DFT results

crystal  space group  system  functional  remark  result
alpha-Al2O3  -  Mg atom occupying an Al lattice site, lowest-energy configuration for each charge state  HSE06  not checked against measurements  relaxation volume for q = +1, EF at the VBM 7.1 Å3; V_rel (q = +1, EF = CBM) 15.3 Å3
monoclinic ZnGaInO4  #10  vacant In site, cations ordered, energetically most favourable configuration at each charge  HSEsol  not checked against measurements  relaxation volume for q = -3, EF at the VBM 1.4 Å3; V_rel (q = -3, EF = CBM) -9.5 Å3; ∂E^f/∂ε_biax, (001) plane, tensile ε > 0, q = -3, EF = VBM -73 meV/%; formation energy strain slope, uniaxial tension ∥ [100], q = -3, EF − E_VBM = 0 -5 meV/%
L12 ScAl3  #221  Ru atom occupying a Sc lattice site  r²SCAN  not checked against measurements  relaxation volume -7.1 Å3; lowest (most negative or least positive) strain derivative of the formation energy among defect orientations, (001) biaxial tension 50 meV/%; maximum dE_f/dε over defect orientations for biaxial tensile strain in the (001) plane 98 meV/%; strain derivative of the defect formation energy for uniaxial stress along [100] (tensile strain positive), minimum over defect orientations 1 meV/%; highest slope of formation energy vs. tensile strain among defect orientations, uniaxial stress along [100] 41 meV/%
4H-SiC  -  interstitial Cu atom, lowest-energy configuration for each charge state  DD-r2SCAN  not checked against measurements  relaxation volume for q = +1, EF at the VBM 10.0 Å3; V_rel (q = +1, EF = CBM) 10.5 Å3; ∂E^f/∂ε_biax, (001) plane, tensile ε > 0, q = +1, EF = VBM -303 meV/%; formation energy strain slope, uniaxial tension ∥ [100], q = +1, EF − E_VBM = 0 -121 meV/%
hexagonal GaN  -  Fe atom occupying a Ga lattice site, lowest-energy configuration for each charge state  DD-r2SCAN  not checked against measurements  defect relaxation volume for q = 0 1.1 Å3; biaxial strain coefficient of the formation energy, (001) plane, tensile strain positive, charge state q = 0 -27 meV/%; ∂E_form/∂ε for [100] uniaxial loading with free lateral relaxation, tensile strain positive, charge 0 -9 meV/%
diamond-cubic Ge  -  substitutional Mn, lowest-energy configuration for each charge state  DD-r2SCAN  -  relaxation volume for q = -1, EF at the VBM 4.7 Å3; V_rel (q = -1, EF = CBM) -3.1 Å3; ∂E^f/∂ε_biax, (001) plane, tensile ε > 0, q = -1, EF = VBM -28 meV/%; lowest slope of formation energy vs. tensile strain among defect orientations, uniaxial stress along [110], charge -1, Fermi level at the valence band maximum -14 meV/%; max ∂E_form/∂ε for [110] uniaxial stress, tension positive, maximum taken over orientations, charge state q = -1, εF = VBM -14 meV/%
fcc Ir  #225  substitutional Re  GGA-PBEsol  this method missed its lab check  relaxation volume 0.3 Å3; slope of the defect formation energy versus biaxial strain in the (111) plane (tensile positive) -11 meV/%; strain coefficient of the formation energy for uniaxial stress along [100], tension positive -3 meV/%
beta-Ga2O3  #12  pair made of an O interstitial and an Al atom occupying a Ga lattice site, lowest-energy configuration for each charge state  r²SCAN  not checked against measurements  relaxation volume for q = +1, EF at the VBM 5.7 Å3; V_rel (q = +1, EF = CBM) 12.9 Å3
c-Si  -  pair made of a Si interstitial and substitutional In, lowest-energy configuration for each charge state  r²SCAN  -  defect relaxation volume for q = 0 19.9 Å3; minimum dE_f/dε over defect orientations for biaxial tensile strain in the (001) plane, charge state 0 -157 meV/%; largest (most positive or least negative) strain derivative of the formation energy among defect orientations, (001) biaxial tension, q = 0 -144 meV/%; rate of change of the formation energy with uniaxial-stress tensile strain along [110], q = 0, lowest value over orientations -99 meV/%; highest slope of formation energy vs. tensile strain among defect orientations, uniaxial stress along [110], charge 0 -43 meV/%
fluorite-type CoSi2  -  Cu atom occupying a Co lattice site  r²SCAN  not checked against measurements  relaxation volume 3.2 Å3; slope of the defect formation energy versus biaxial strain in the (001) plane (tensile positive) -31 meV/%; strain coefficient of the formation energy for uniaxial stress along [100], tension positive -10 meV/%
C-type Y2O3  -  interstitial Al atom, in the energetically most favorable arrangement on its migration route  r²SCAN  not checked against measurements  relaxation volume for q = +3, EF at the VBM 16.5 Å3; V_rel (q = +3, EF = CBM) 29.6 Å3
monoclinic HfO2  P21/c  interstitial Co, in the lowest form on its migration path  r²SCAN  a rival form or path lies close; not checked against measurements  defect relaxation volume for q = 0 5.5 Å3
face-centered cubic Au  -  substitutional vanadium  r²SCAN  a doubtful electronic state; the same calculation in PBEsol missed its lab check  relaxation volume -1.6 Å3; slope of the defect formation energy versus biaxial strain in the (111) plane (tensile positive) 8 meV/%; strain coefficient of the formation energy for uniaxial stress along [100], tension positive 1 meV/%
low quartz (SiO2)  -  interstitial K atom, lowest-energy configuration for each charge state  DD-r2SCAN  depends on the cell's size; not checked against measurements  relaxation volume for q = +1, EF at the VBM 31.8 Å3; V_rel (q = +1, EF = CBM) 52.5 Å3; ∂E^f/∂ε_biax, (001) plane, tensile ε > 0, q = +1, EF = VBM -153 meV/%; lowest slope of formation energy vs. tensile strain among defect orientations, uniaxial stress along [100], charge +1, Fermi level at the valence band maximum -84 meV/%; max ∂E_form/∂ε for [100] uniaxial stress, tension positive, maximum taken over orientations, charge state q = +1, εF = VBM -28 meV/%
orthorhombic TiSi2  #63  Al atom occupying a Si lattice site, Si site, Wyckoff 4c, nearest neighbor Si, dNN = 2.38 Å  r²SCAN  -  ΔV_rel, 216-site supercell 2.5 Å3; nearest defect atom–Si distance 2.46 Å; Δr(Al), displacement of the defect atom from the site centre 0.22 Å; Bader net charge of the aluminum atom forming the defect 0.86 e
cubic AlNi  #221  Fe atom occupying a Ni lattice site  r²SCAN  it's magnetic in only some functionals  ΔV_rel, 216-site supercell 0.7 Å3; nearest defect atom–Al distance 2.47 Å; Bader net charge of the iron atom forming the defect -2.15 e; m_loc(Fe defect), sign relative to the total moment of the cell 1.45 μB